- reaction Rh(EtCp)(chd)* → Rh(chd)* + (EtCp)* on Rh(111) precovered with 7.6 CO per nm², 1.57 nm² cell, chd: 1,3-cyclohexadiene: optB88-vdW//rev-vdW-DF2 (remark: the same calculation in rev-vdW-DF2 missed its lab check on clean surfaces' barriers; a lower path may have been missed; DFT didn't follow the whole path) energy barrier for the surface reaction from the adsorbed initial state 0.36 eV
- the reaction SiH3OCH3* → SiH2OCH3* + H* on Si-terminated ZrSi2(021) (axes c < a < b): optB88-vdW//rev-vdW-DF2 (remark: the same calculation in rev-vdW-DF2 missed its lab check) energy barrier for the surface reaction from the adsorbed initial state 0.23 eV, energy of the activated complex relative to the reactant in the gas phase -0.57 eV
- splitting of chemisorbed Ir(CH2CHCH2) into a iridium adatom and adsorbed CH2CHCH2 on Ir(100): rev-vdW-DF2 (remark: this method missed its lab check; an earlier saddle may be higher) energy barrier for the surface reaction from the adsorbed initial state 0.48 eV
- reaction Ru(CH3)Cp(CO)2* → Ru(cyclo[CCHCHCHCH])(CH3)(CO)2* + H* on Ru(0001) precovered with 7.5 CO per nm², 1.59 nm² of surface per periodic cell: r²SCAN+rVV10//rev-vdW-DF2 (remark: the same calculation in rev-vdW-DF2 missed its lab check on clean surfaces' barriers) energy barrier for the surface reaction from the adsorbed initial state 0.67 eV, energy of the activated complex relative to the reactant in the gas phase -2.30 eV, ETS(covered) − ETS(clean), both relative to the gas phase 0.85 eV
- reaction AlH3(N(CH3)3)* → AlH2(N(CH3)3)* + H* on Mo(110) precovered with 10.7 F per nm², 1.12 nm² of surface per periodic cell: rev-vdW-DF2 (remark: this method missed its lab check on clean surfaces' barriers; the layer rearranges into a higher form than its reference, and a lower one may exist; an adsorbed state may be short-lived; it may split as it lands; the layer has a lower arrangement that the search missed) energy barrier for the surface reaction from the adsorbed initial state 0.10 eV
- reaction Al(Me-amd)I* → AlI* + Me-amd* on Al/Cu-terminated θ-CuAl2(101), Me-amd: N,N'-dimethylacetamidinate: r²SCAN+rVV10//rev-vdW-DF2 (remark: the same calculation in rev-vdW-DF2 missed its lab check) energy barrier for the surface reaction from the adsorbed initial state 0.88 eV
- the reaction SiCl4* → SiCl3* + Cl* on Si-terminated TaSi2(10-12) precovered with 3.9 N(CH3)2 per nm², 1.53 nm² cell: r²SCAN+rVV10//rev-vdW-DF2 (remark: the same calculation in rev-vdW-DF2 missed its lab check on clean surfaces' barriers; the barrier may be too low, as DFT didn't follow the whole path) energy barrier for the surface reaction from the adsorbed initial state 1.48 eV, energy of the activated complex relative to the reactant in the gas phase 1.05 eV
- reaction Co(iPr-amd)2* → Co(iPr-amd)* + iPr-amd* on Si-terminated CoSi2(111) precovered with 6.1 Co per nm², 1.49 nm² cell, iPr-amd: N,N'-diisopropylacetamidinate: RPBE//rev-vdW-DF2 (remark: the program warned about an electronic state; DFT didn't follow the whole path; may be bound too weakly, as this method favours another spin; the reactant is unbound in this method, so this means little) energy barrier for the surface reaction from the adsorbed initial state 0.23 eV